DFT results

DFT (PBEsol) gives K2TlPO4 (space group Imm2) (+1.5% biaxial strain in the (001) plane, other dimensions held) (remark: doubtful) an electron effective mass of 0.94 m₀.
r2SCAN meta-GGA gives HfZr3O8 (space group C2/m) (on the lattice of HfTi3O8) (remark: doubtful: a control may not isolate what it is meant to, or may not be quite as described) an electron effective mass of 0.68 m₀.
r2SCAN+D3(BJ) gives In2Al4As5P (space group P3m1, trigonal) an electron effective mass of 0.40 m₀.
DFT (PBEsol) predicts that CaSnSb2O8 (space group Cmmm) has an electron effective mass of 0.24 m₀.
rVV10 gives C6H6N4O2 (space group P-1, triclinic) (pressure: 6 GPa) (remark: doubtful: the cell isn't fully relaxed) an electron effective mass of 2.15 m₀.
r2SCAN meta-GGA gives calcite-type MnCO3 (uniaxial ε_[0001] = +2%, ε_⊥ = 0) an electron effective mass of 1.43 m₀.
DFT (PBEsol) gives Al4GaNP4 (space group Imm2, orthorhombic) an electron effective mass of 0.19 m₀.
DFT-LDA predicts that B2AsP (space group P-4m2) has an electron effective mass of 0.33 m₀.
DFT (PBEsol) predicts that Cu4Zn2SiGeS8 (space group C2, monoclinic) (+3% axial strain in the [010] direction) has an electron effective mass of 0.19 m₀.
SCAN+rVV10 predicts that Be2Si2P3Sb (space group C2, monoclinic) has an electron effective mass of 0.28 m₀.
HISS gives Tl3MnCl5 (space group I4/mcm, tetragonal) (remark: doubtful) an electron effective mass of 0.84 m₀.
AK13 predicts that Ag3InP2O8 (space group C2/m) (-1.5% biaxial strain in the (001) plane) has an electron effective mass of 0.52 m₀.
r2SCAN+D4 predicts that C22H24S2 (space group P-1, triclinic) (pressure: 0.5 GPa) (remark: doubtful) has an electron effective mass of 3.32 m₀.
TASK predicts that BaSr2MgAs2O (space group I4mm, tetragonal) (using the BaSr2MgSb2O cell parameters) has an electron effective mass of 0.20 m₀.
r2SCAN meta-GGA gives NiCO3 (space group R-3c) (remark: not the ground state; doubtful) an electron effective mass of 2.98 m₀.
GLLB-SC gives SiO2 (space group P1, triclinic) (uniaxial ε_[100] = +2%, ε_⊥ = 0) an electron effective mass of 0.64 m₀. Experiment gives SiO2 (amorphous) an electron mass of 0.5 m_e (film, tunnelling effective mass, thermally grown thin oxide, Fowler-Nordheim tunnelling).
rVV10 predicts that C6H6N2O2Te (space group P-1, triclinic) (ε_biax = +1% in the (001) plane) has an electron effective mass of 2.03 m₀.
HSE06 hybrid DFT gives RbKAuAs (space group P21/m) an electron effective mass of 0.34 m₀.
rVV10 predicts that Bi2SbGaS6 (space group R3m, rhombohedral) (remark: doubtful) has an electron effective mass of 0.28 m₀.
MS-B86bl gives CsBaAs (space group P-62m, hexagonal) an electron effective mass of 0.21 m₀.
r2SCAN meta-GGA gives Pb2GeS3 (space group Amm2, orthorhombic) (using the Pb2SnS3 cell parameters) an electron effective mass of 0.25 m₀.
DFT (PBEsol) gives Sr2Ca2Sb2Se (space group I4/mmm, tetragonal) (using the Ba2Ca2Sb2Se cell parameters) an electron effective mass of 0.27 m₀.
DFT (PBEsol) predicts that TiGeO4 (space group I-4, tetragonal) (ε_biax = +1.5% in the (001) plane) has an electron effective mass of 2.34 m₀.
r2SCAN meta-GGA predicts that Lu8O8H7F (space group R3m, rhombohedral) (pressure: 20 GPa) has an electron effective mass of 0.84 m₀.